LAK gives a V_O in a TaN(001)-electrode stack of amorphous HfO₂ (7.2 Å from the electrode's outer plane at interface 2, in the amorphous HfO2, at a site bonded to 3 Hf, 8.0×10¹³ per cm²) (remark: one site in one model; not checked against measurements) a formation energy at the Fermi energy of the electrode, using the O₂ molecule as the chemical potential reference of 5.97 eV, an O scavenging energy, site to electrode interstitial (negative if favorable) of 4.86 eV, an O scavenging energy with this site's O substituting at an already empty N site in the electrode (negative = energy gain) of 4.57 eV and a ΔE for O transfer from this site to the nearest interface (negative = exothermic) of 2.26 eV.
DFT-r2SCAN gives S on O's site in monoclinic ZrO2 (P21/c) (on the O site with 3 Zr neighbours at a mean 2.09 Å, net spin 1 μB at charge +1 and 0 μB at charge 0) (remark: it has rearranged away from the named sites; one charge is never the lowest (negative U); the host also self-traps holes; such energies were too low in their lab check) an E_em^vert (h⁺ capture, initial q = 0) of 0.08 eV and a vertical optical ionization energy, hole to the valence band, initial charge state +1 of 2.12 eV.
PBE0-D3(BJ) predicts that the gas-phase reaction Ge(NEt2)2 → Ge(NEt2) + NEt2 (remark: not checked against measurements) has a bond strength as the dissociation enthalpy at T = 298 K of 263.5 kJ mol⁻¹ and a reaction entropy ΔS_r (298 K, 1 bar) of 200 J/(mol K).
DFT-PBEsol gives an isolated Al adatom on C15-structured Al₂La(331) with La termination (ideal cut, lowest-energy termination) (remark: the same calculation in r2SCAN missed its lab check on pure metals' adatoms; this ideal face wouldn't be stable in equilibrium) a migration energy E_m for motion along [1̄10] of 1.13 eV and an E_m along [1̄10] (from the lowest metastable state on the path) of 0.75 eV.
DFT-HSE06 predicts that interstitial O near the interface of amorphous HfO2 on amorphous In3GaZn2O8 (2.8 Å into the amorphous HfO2 from interface 1, bonded to 3 Hf + 1 O at charge +2, bonded to 3 Hf at charge -2) (remark: one site in one model; shallow levels aren't counted; includes a wider rearrangement of the stack; the defect moves or rebonds away from this site) has a preferred charge state for a Fermi level at the valence band top of amorphous In₃GaZn₂O₈ of 0.00 e and a most stable charge state when E_F lies at the CBM of a-In₃GaZn₂O₈ of -2 e.
r2SCAN+rVV10 gives the ligand transfer F* + SiCl(CH3)3 → Cl* + SiF(CH3)3, which hands Cl to a top Si atom (originally bonded to 3 O and 1 F) on SiO₂(101) (α-cristobalite) with 4.9 F nm⁻² (1.63 nm² cell) an interatomic Cl-Si distance in the activated complex (bond made by the reaction) of 2.39 Å, an interatomic Si-F distance in the activated complex (bond made by the reaction) of 2.02 Å, a Si-Cl separation at the saddle point (bond broken in the reaction) of 2.60 Å, a F-Si separation at the saddle point (bond broken in the reaction) of 1.69 Å and a lower limit of the imaginary vibrational frequency at the transition state of 136 1/cm.
scalar-relativistic MP2 predicts that the F + Hf system (two neutral atoms in free space) (lowest electronic state found, relative to the separate atoms) (remark: not checked against measurements; lacks spin-orbit coupling, which matters here) has an interaction energy ΔE_int at 0.8 Å of 157.4 eV, an interaction energy ΔE_int at 0.9 Å of 91.06 eV, an interaction energy ΔE_int at 1 Å of 52.99 eV, an interaction energy ΔE_int at 1.1 Å of 29.66 eV, an interaction energy ΔE_int at 1.2 Å of 14.95 eV and an interaction energy ΔE_int at 1.3 Å of 5.595 eV.
DFT-PBEsol predicts that the step along [0-11] (that of faces tilted towards (100)) on the (211) surface of Mo (Im-3m) (unreconstructed, one layer high) (remark: the same calculation in r2SCAN+rVV10 missed its lab check; not converged with the slab's thickness or the k-mesh; depends on the convention for the terraces' area, here their perpendicular projection) has a step energy ratio β/β_[1̄11] (per unit length) of 1.52.
RPBE on rescaled rev-vdW-DF2 geometries gives substitutional C at the Al site 2.1 Å below the Al/Ru-terminated RuAl(110) surface (C relaxes off the site) (remark: the same calculation in rev-vdW-DF2 missed its lab check on pure metals; metastable, as a structure with a displaced host atom lies lower) an energy cost of replacing one aluminum atom by carbon, relative to gaseous CH₄ less 2 H₂ and to solid aluminum of 4.85 eV and a seg. energy (ref. like site at depth 4.2 Å, negative favors this site) of -0.20 eV.
DFT-HSE06 gives O-site vacancy in amorphous quaternary In–Ga–Zn–O, In:Ga:Zn = 10:1:1 (177-atom sample no. 5) (remark: a learned potential made the glass; not checked against measurements) a migration energy for long-range transport measured from the global-minimum site, charge state +2 of 1.27 eV.
r2SCAN with semicore states gives an O atom (bonded to 2 In and 2 Ga at 1.82 to 2.62 Å) in a-InGaZnO₄ cooled at a rate of 270 × 10¹² K/s (defect-free, quenched sample 2) (remark: such values missed their lab check; a learned potential made the glass) an oxygen-17 quadrupolar coupling C_Q of 4.42 MHz.
PBE0-D3(BJ)//ωB97X-D3(BJ) predicts that the gas-phase dissociative ionization e⁻ + AlH2(iPr) → AlH(iPr) + H⁺ + 2 e⁻ (remark: not checked against measurements) has a 0 K thermochemical threshold energy of 16.98 eV.
rev-vdW-DF2 gives SiH₂N(C(CH₃)(NCH(CH₃)₂))(CH(CH₃)₂) adsorbed on the Si-terminated CoSi₂(111) surface (remark: this method missed its lab check) a reaction energy of formation from gaseous CH₄, NH₃, SiH₄ and H₂ of 4.38 eV.
PBE0-D3(BJ) gives the gas-phase reaction Mo(NtBu)2(StBu)2 + H2 → Mo(NtBu)2H(StBu) + tBuSH (remark: not checked against measurements) an apparent enthalpy barrier of the single step at 298 K, relative to infinitely separated reactants of 118.0 kJ mol⁻¹ and an activation entropy at 298 K and 1 bar for a single step, relative to separated reactants of -116 J/(mol K).
r2SCAN on HSE06 geometries gives the point defect N_O in sinoite (disilicon dinitride oxide) (charge 0, spin 1/2, about Cs symmetry, nucleus: Si with 4 N at 1.70 to 1.72 Å, 1.7 Å from the atom with the most spin, mean of 2 alike) an atomic spin population (Voronoi partitioning) of -0.002 electrons.
r2SCAN+rVV10 gives one CO2 molecule in organosilicate glass (SiCOH) with CH3/Si = 2/3 (Si₂₇C₁₈O₄₅H₅₄ model) (at one cell's lowest site, centred 2.54 Å from the nearest atom of the undisturbed glass, closest contact O to H 2.63 Å, at rest) (remark: the glass is a bond-switching model) a sum of the net Bader charges of the molecule's atoms of -0.02 e, a maximum bond length in the molecule of 1.170 Å, a maximum atomic displacement of the glass of 0.29 Å and a strain energy E_strain of the host glass of 0.02 eV.
DFT-r2SCAN predicts that interstitial hydrogen at a prismatic stacking fault lying in the (112̄0) plane of GaN (gallium nitride) (#186) (with a shift of 1/2[1-101], charge +1) has a net atomic charge of H from Bader analysis, lowest-energy site in the fault of 0.34 e, a d_NN(H), lowest-energy fault site of 1.026 Å, a hydrogen Bader net charge away from the fault (bulk-like site) of 0.25 e and a shortest bond length of H in the bulk-like region away from the fault of 1.009 Å.
harmonic transition-state theory on r2SCAN+rVV10//rev-vdW-DF2 gives the reaction AlH3(N(CH3)3)* → AlH2(N(CH3)3)* + H* on Al/Ni-terminated NiAl(110) precovered with 4.3 CO per nm² (0.94 nm² cell) (remark: the same calculation in rev-vdW-DF2 missed its lab check on clean surfaces' barriers; may be too fast, as any rise to the separated fragments isn't counted) a 200 °C forward rate constant, log10(k/s⁻¹) of 12.9, a 300 °C forward rate constant, log10(k/s⁻¹) of 12.9, a 400 °C forward rate constant, log10(k/s⁻¹) of 12.9 and a log10 of the reactive sticking coefficient at 300 °C, neglecting site blocking by the layer of 0.0.
r2SCAN+rVV10//rev-vdW-DF2 predicts that Ru(CH₂CHCHCH) on the (0001) surface of ruthenium precovered with 11.8 oxygen atoms per nm² (1.02 nm² cell) (remark: the same calculation in rev-vdW-DF2 missed its lab check on clean surfaces) has a formation energy relative to Ru(s), CH₄(g) and H₂(g) of 5.96 eV.
DFT-HSE06 gives interstitial H near the interface of SiO₂ with the polar 4H-SiC faces, (0001) and (000-1) (4.1 Å into the amorphous SiO2 from interface 2, the C face, (000-1), of 4H-SiC against SiO2, bonded to 1 O at charge +1, bonded to 1 Si at charge -1, Fermi level at the VBM of 4H-SiC, against H2 molecules) (remark: one site in one model; not checked against measurements) an E_f (q = +1) of -0.75 eV, an E_f (q = 0) of 2.34 eV and an E_f (q = -1) of 4.50 eV.
PBEsol + Landauer transport gives the Σ9 (114)[1-10] symmetric tilt grain boundary in fcc Ag (remark: the same calculation in r2SCAN missed its lab check; a lower structure may exist; may depend on the cell's size) an area-specific resistance of 0.115 fΩ m², a mean electron reflection probability of 9.10 % and an area-normalised Landauer conductance, G/A of 0.7890 ×10¹⁵ S/m².
DD-r2SCAN gives Ag on Ga's site in beta-Ga2O3 (C2/m) (on the Ga site with 6 O neighbours at a mean 2.00 Å, net spin 1 μB at charge -1 and 0 μB at charge -2) (remark: the host also self-traps holes; such values missed their lab check) an emission bandwidth at 0 K for hole capture by a center of charge -2 of 0.51 eV.
DFT-r2SCAN gives a Ga atom (bonded to 4 O; 3.90 Å from the defect) at an O vacancy (charge +2; the missing O was bonded to 2 Ga and 1 Zn; nearest metals Zn at 2.2 Å, Ga at 2.3 Å, Ga at 2.6 Å, Zn at 3.3 Å and Zn at 3.5 Å) in amorphous indium gallium zinc oxide with an atomic ratio of In:Ga:Zn = 1:2:1 (remark: such values missed their lab check; a learned potential made the glass; the sign means little, as η is near 1) a C_Q(⁷¹Ga) of -13.5 MHz and an asymmetry parameter η of the electric field gradient tensor of 0.93.
r2SCAN with semicore states gives an O atom (bonded to 3 Ga at 1.82 to 1.96 Å) in a-InGaO (In:Ga = 1:2) (defect-free, quenched sample 1) (remark: such values missed their lab check; a learned potential made the glass) an oxygen-17 quadrupolar coupling C_Q of 4.78 MHz.